Simulation summary

LDA (VWN) run on Cd2LaS3 (space group P-3m1, #164) finished: D(E) averaged from about 0.2 eV below to about 0.2 eV above EF = 0.430 states/eV per atom
mBEEF run on Ti2Rh (space group I4/mmm) finished: D(E) averaged from about 0.2 eV below to about 0.2 eV above EF = 0.426 states/eV per atom, average band velocity magnitude at EF = 4.306 10⁵ m/s
hybrid DFT (HSE06) run on Zr2Hf3Ir (space group R-3m, #166), in the unit cell of Zr2Ti3Ir finished: D(E) averaged from about 0.2 eV below to about 0.2 eV above EF = 0.584 states/eV per atom
WC run on NbTa2W3 (space group P-3m1, #164) finished: D(E) averaged from about 0.2 eV below to about 0.2 eV above EF = 0.750 states/eV per atom
DFT (PBEsol) run on AuInPd (space group R-3m, #166) finished: D(E) averaged from about 0.2 eV below to about 0.2 eV above EF = 0.353 states/eV per atom
HISS run on tetragonal YC2 (space group I4/mmm), +1% uniaxial strain along [110] finished: D(E) averaged from about 0.2 eV below to about 0.2 eV above EF = 0.216 states/eV per atom, average band velocity magnitude at EF = 10.76 10⁵ m/s, strain energy Es = 0.857 meV/atom, uniaxial stress (tension positive) = 2.018 GPa
hybrid DFT (HSE06) run on HfCu2 (space group P6/mmm) finished: D(E) averaged from about 0.2 eV below to about 0.2 eV above EF = 0.355 states/eV per atom, average band velocity magnitude at EF = 5.670 10⁵ m/s
optB86b-vdW run on Ca2SnSb2 (space group Immm) finished: D(E) averaged from about 0.2 eV below to about 0.2 eV above EF = 0.374 states/eV per atom
LDA (VWN) run on MoAu3Zn2 (space group P4/mmm, #123) finished: D(E) averaged from about 0.2 eV below to about 0.2 eV above EF = 0.435 states/eV per atom
DFT (PBEsol) run on Sr3ZnIn2 (space group P4/mmm, #123) finished: D(E) averaged from about 0.2 eV below to about 0.2 eV above EF = 0.625 states/eV per atom, directionally averaged bare plasma frequency = 4.689 eV, intraband plasma energy for polarisation parallel to the basal plane = 4.712 eV, ħω_p,c = 4.643 eV, direction-averaged ρλ = 14.85 10⁻¹⁶ Ω m², ρλ figure of merit for basal-plane transport = 15.31 10⁻¹⁶ Ω m²
hybrid DFT (HSE06) run on HfPt2Si2 (space group I4/mmm, #139), in the unit cell of HfNi2Si2 finished: D(E) averaged from about 0.2 eV below to about 0.2 eV above EF = 0.388 states/eV per atom
r2SCAN+rVV10 run on Cr5S4 (space group I4/m, #87), in the unit cell of V5S4 (remark: doubtful) finished: D(E) averaged from about 0.2 eV below to about 0.2 eV above EF = 0.720 states/eV per atom, spin polarisation in the vicinity of the Fermi level = 3.72 %, maximum local spin moment = 2.635 Bohr magnetons